Simulation summary

Crystal  Symmetry  System  observed  Method  Result
Ni₄Co₅Ir  P3m1, trigonal  at 5 gigapascals  -  PBEsol  average volume per atom 10.8 A^3/atom
RhNiCu3Al5  P4mm  -  -  PBEsol  formation energy -0.48 eV atom⁻¹
Ta₂Sn₃Zr₃N₂  Fmmm, orthorhombic  -  -  vdW-DF3-opt2  DOS within ~0.2 eV of E_F 0.575 states/eV per atom
In₂Rh  Fm-3m, cubic  -  -  AM05  DOS within ~0.2 eV of E_F 0.513 states/eV per atom; average electron speed at the Fermi level 8.491 10⁵ m/s
Mn₃WTi₂  P4/mmm, tetragonal  -  -  r2SCAN  a 2.972 angstrom; unit-cell edge length c 8.956 angstrom; mass density 9.325 g/cm^3; mean NN distance 2.566 angstrom
ordered InAs₀.₂₅Sb₀.₇₅  I222, orthorhombic  -  -  PET-OMat-S (machine-learned potential)  VRH shear modulus G 22.62 GPa; Hill-averaged Young's modulus 58.77 GPa; Hill-averaged Poisson ratio 0.299; longitudinal acoustic velocity (polycrystalline average) 3.383 km/s; S-wave velocity of the polycrystalline material 1.811 km/s; Debye temperature from elastic constants 200.5 K
chalcopyrite CuAlS2  I-42d  +6.75% shear strain between [100] and [001]  unstrained CuAlS2 (chalcopyrite, I-42d): band gap = 3.49 eV  PBEsol  computed E_g 1.58 eV
BiSe₂  C2/m, monoclinic  -0.75% (001) biaxial strain  -  HSE06+D3(BJ)  computed E_g 1.24 eV
CuNiAsO  P4/nmm, tetragonal  same cell size and shape as PdCuAsO  -  PBEsol+DMFT  computed E_g 0.00 eV
Pt₂Co₃  P-3m1, trigonal  -  -  PBEsol  a 2.631 angstrom; unit-cell edge length c 21.13 angstrom; mass density 14.86 g/cm^3; mean NN distance 2.502 angstrom; shortest Pt–neighbor distance in the first coordination shell 2.607 angstrom; longest Pt bond length in the first coordination shell 2.885 angstrom
Hf₃S₅Te  P3m1, trigonal  +3.6% biaxial strain in (0001), no Poisson relaxation  -  vdW-DF-cx  DOS within ~0.2 eV of E_F 0.207 states/eV per atom
C5H4N2Se2  P21/m  +1% biaxial strain in the (010) plane  -  r2SCAN+D3(BJ)  a 6.876 angstrom; unit-cell edge length b 5.605 angstrom; unit-cell edge length c 8.283 angstrom; mass density 2.666 g/cm^3; mean NN distance 1.259 angstrom; shortest H–neighbor distance in the first coordination shell 1.025 angstrom